Computed values

ordered LiTa0.5Nb0.5O3 (R3)
functional: r2SCAN
average volume per atom: 10.5 Å³ per atom

ordered Hf0.5Zr0.5GeO4 (I-4m2)
functional: SevenNet-l3i5+D3(BJ) (machine-learned potential)
average volume per atom: 11.8 Å³ per atom

Na3PSe4 (P-421c)
functional: PBE
average volume per atom: 25.2 Å³ per atom

Al12W2NbTi (I4/mmm)
functional: r2SCAN
average volume per atom: 15.2 Å³ per atom